Calculated properties

Cl at the Σ5 (001) twist grain boundary in fcc Rh, substituting on the most compressed Rh site, one solute atom per 0.72 nm²
functional: r²SCAN
remark: this method missed its lab check
segregation energy from a substitutional site in bulk Rh (negative if bound): -0.14 eV

Cl at the coincidence heterointerface of Rh(111) on Si-terminated 3C-SiC(111), substituting on the most compressed Rh site, one solute atom per 0.75 nm², matched at 4:3 surface cells, rotated by 30°, SiC strained by 0.7% and 0.7%
functional: r²SCAN
remark: not checked against measurements; an idealized interface, with no sites tried inside the SiC
segregation energy from a substitutional site in bulk Rh (negative if bound): -0.34 eV

Co at the coincidence interface of Rh(111) with Ta-terminated WC-type TaN(0001), one solute atom per 1.00 nm², matched at 16:13 surface cells, rotated by 13.9°, TaN strained by 1.5% and 1.5%
functional: r²SCAN
remark: not checked against measurements; an idealized interface, with no sites tried inside the TaN
segregation energy from a substitutional site in bulk Rh (negative if bound) (most stable site): -0.03 eV

nickel at the coincidence-lattice interface of rhodium (111) with the oxygen-terminated (0001) face of α-quartz SiO2, one impurity atom per 0.81 nm², near-coincidence match of 13:4 surface cells, in-plane rotation 13.9°, misfit accommodated by straining SiO2 -1.5% and -1.5%
functional: RPBE
remark: not checked against measurements; an idealized interface, with no sites tried inside the SiO2
segregation energy from a substitutional site in bulk Rh (negative if bound) (most stable site): -0.25 eV

phosphorus at the coincidence-lattice interface of rhodium (111) with the titanium-terminated (111) face of TiN, one impurity atom per 1.00 nm², near-coincidence match of 16:13 surface cells, in-plane rotation 13.9°, misfit accommodated by straining TiN -0.4% and -0.4%
functional: PBEsol
remark: not checked against measurements; an idealized interface, with no sites tried inside the TiN
segregation energy from a substitutional site in bulk Rh (negative if bound) (most stable site): -0.65 eV

S at the coincidence interface of Rh(111) with N-terminated wurtzite AlN(000-1), one solute atom per 0.75 nm², matched at 4:3 surface cells, rotated by 30°, AlN strained by -0.1% and -0.1%
functional: r²SCAN
remark: not checked against measurements; an idealized interface, with no sites tried inside the AlN
segregation energy from a substitutional site in bulk Rh (negative if bound) (most stable site): -1.76 eV

Si dopant at the coincident-lattice interphase boundary between Rh(111) and body-centred cubic Ta(110), 1 solute per 0.75 nm², 6:5 surface unit cell match, twist angle 19.5°, Ta strain -0.4% and -2.4%
functional: RPBE
remark: not checked against measurements; an idealized interface, with no sites tried inside the Ta
segregation energy from a substitutional site in bulk Rh (negative if bound) (most stable site): -0.08 eV

W segregant at the coincidence interface between Rh(111) and β-Si3N4(0001), one impurity atom per 1.56 nm², near-coincidence match of 25:3 surface cells, in-plane rotation 30°, misfit accommodated by straining Si3N4 2% and 2%
functional: r²SCAN
remark: not checked against measurements; an idealized interface, with no sites tried inside the Si3N4
segregation energy from a substitutional site in bulk Rh (negative if bound) (most stable site): -0.24 eV